Computed values

## ZnSiO₃ (zinc metasilicate) [C2/m], neutral Hᵢ defect, 30 atoms per supercell, pure elements as reference
SevenNet-l3i5 (machine-learned potential) results
ΔEf: 0.90 eV

## In3GaAl2N6 [P3m1], neutral H interstitial, 36-atom cell, from the pure elements
DFT (PBEsol) results
ΔEf: 1.58 eV

## PtAu [P4/mmm], neutral Au vacancy, 32-atom cell, Pt-rich
MACE-MPA-0 (machine-learned potential) results
ΔEf: 1.17 eV

## hafnium tin oxide (HfSn₃O₈) [Pmmm], neutral Va_Sn defect (site 3 of 3), 24 atoms per supercell, pure elements as reference
DFT (PBE) results
ΔEf: 11.58 eV

## wurtzite zinc telluride [P6₃mc], neutral Hᵢ defect, tellurium-rich, 36 atoms/cell
PBE+D3 results
remark: doubtful: it includes the strain energy of another functional's geometry
ΔEf: 1.97 eV

## tantalum niobium nitride (TaNbN) [P4/nmm], neutral Nᵢ defect, 24 atoms per supercell, pure elements as reference
SevenNet-l3i5 (machine-learned potential) results
remark: doubtful: it relaxed to a cell whose proportions differ from the given one's by over 8%
ΔEf: -2.12 eV

## AsCuPtS₂ [Cmc2₁], neutral Va_S defect (next to 2 Cu and 2 Pt), 30 atoms per supercell, pure elements as reference
optB88-vdW results
remark: doubtful: it includes the strain energy of another functional's geometry
ΔEf: 2.46 eV

## intermetallic Rh₂Ni₃Al₁₀ [P4/mmm], neutral Ni_Al defect (next to 6 Al and 4 Ni), 30 atoms per supercell, pure elements as reference
PW91 results
remark: doubtful: it includes the strain energy of another functional's geometry
ΔEf: 0.24 eV

## BSi₂Ti₆ [P-62m], neutral Va_Ti defect (14-fold site), 27 atoms per supercell, pure elements as reference
DFT (PBE) results
ΔEf: 3.72 eV

## gallium aluminum oxide (Ga₃AlO₆) [R3], neutral Va_Ga defect (site 1 of 3), 40 atoms per supercell, pure elements as reference
DFT-LDA results
remark: doubtful: it includes the strain energy of another functional's geometry
ΔEf: 9.25 eV

## AlAsInP [Cc], neutral As_P defect, 32 atoms per supercell, pure elements as reference
DFT (PBEsol) results
ΔEf: 0.19 eV

## magnesium zinc aluminum oxide (MgZnAl₄O₈) [Cm], neutral Va_O defect (site 4 of 8), 28 atoms per supercell, pure elements as reference
DFT (PBE) results
ΔEf: 4.02 eV

## ZrTiO₄ (zirconium titanate) [I-4m2], neutral Va_Zr defect, 30 atoms per supercell, pure elements as reference
DFT-LDA results
remark: doubtful: it includes the strain energy of another functional's geometry
ΔEf: 17.01 eV

## α-trilithium nitride, neutral Va_Li defect (6-fold site), nitrogen-rich, 32 atoms/cell
SevenNet-0+D3(BJ) (machine-learned potential) results
ΔEf: 0.51 eV

## gallium aluminum nitride (Ga₂AlN₃) [P3m1], neutral Va_Ga defect (site 1 of 4), 48 atoms per supercell, pure elements as reference
WC results
remark: doubtful: it includes the strain energy of another functional's geometry
ΔEf: 7.68 eV

## indium aluminum oxide (InAl₃O₆) [R3], neutral Va_Al defect (site 2 of 3), 40 atoms per supercell, pure elements as reference
DFT (r2SCAN) results
remark: doubtful: it includes the strain energy of another functional's geometry
ΔEf: 12.84 eV

## intermetallic CaZrPt₆ [P4/mmm], neutral Va_Pt defect (next to 8 Pt and 4 Zr), 32 atoms per supercell, pure elements as reference
DFT (PBE) results
ΔEf: 1.85 eV

## zirconium tantalum carbide (Zr₂TaC₃) [P-3m1], neutral Zr_Ta defect, 24 atoms per supercell, pure elements as reference
PET-MAD-S 1.6 (machine-learned potential) results
ΔEf: -0.51 eV

## Ge₄Si [C2/m], neutral Va_Si defect, germanium-rich, 30 atoms/cell
PET-OMat-S (machine-learned potential) results
ΔEf: 2.65 eV

## lanthanum platinum zinc germanide (La₂PtZnGe₂) [P-6m2], neutral Va_La defect, 24 atoms per supercell, pure elements as reference
AM05 results
remark: doubtful: it includes the strain energy of another functional's geometry
ΔEf: 4.35 eV

## gallium aluminum nitride (GaAl₄N₅) [R3m], neutral Al_Ga defect, 40 atoms per supercell, pure elements as reference
r2SCAN+rVV10 results
remark: doubtful: it includes the strain energy of another functional's geometry
ΔEf: -2.00 eV

## S₅SeZn₆ [P3m1], neutral Va_S defect (site 5 of 5), 36 atoms per supercell, pure elements as reference
SevenNet-l3i5 (machine-learned potential) results
ΔEf: 3.93 eV

## Bi2In2As3Br3, neutral As-on-In antisite (next to 1 As and 5 Br) in a sheet, 20-atom cell, from the pure elements
MACE-MPA-0 (machine-learned potential) results
remark: doubtful: it includes the strain energy of another functional's geometry
ΔEf: 1.21 eV

## scandium aluminum nitride (Sc₇AlN₈) [C2/m], neutral Va_Sc defect (site 1 of 4), 32 atoms per supercell, pure elements as reference
DFT (PBEsol) results
ΔEf: 9.69 eV

## cadmium mercury telluride (Cd₅HgTe₆) [P3m1], neutral Va_Te defect (site 1 of 6), 36 atoms per supercell, pure elements as reference
DFT-LDA results
remark: doubtful
ΔEf: 1.68 eV

## TaMoSe4 [P-6m2], neutral Se vacancy (next to 3 Mo), 24-atom cell, from the pure elements
rev-vdW-DF2 results
ΔEf: 3.29 eV

## Ge (germanium) [P-3m1], neutral Hᵢ defect, 36 atoms per supercell, pure elements as reference
DFT (PBEsol) results
remark: doubtful
ΔEf: 1.23 eV

## S₃TeZr₂ [P3m1], neutral Va_Te defect, 24 atoms per supercell, pure elements as reference
PET-OMAD-S (machine-learned potential) results
remark: doubtful: it includes the strain energy of another functional's geometry
ΔEf: 2.17 eV

## In3GaTeSe3 [P3m1], neutral Se vacancy (site 3 of 3), 32-atom cell, from the pure elements
SevenNet-l3i5+D3(BJ) (machine-learned potential) results
ΔEf: 2.06 eV

## SSeTi, neutral Se_S defect in a sheet, 36 atoms per supercell, pure elements as reference
DFT (PBEsol) results
remark: doubtful
ΔEf: 0.40 eV

## CGeSi₁₄ [P3m1], neutral Va_Si defect (site 3 of 14), 48 atoms per supercell, pure elements as reference
DFT (PBEsol) results
ΔEf: 2.77 eV

## InGaAsSb [R3m], neutral Sb-on-Ga antisite, 52-atom cell, from the pure elements
DFT-LDA results
ΔEf: 1.12 eV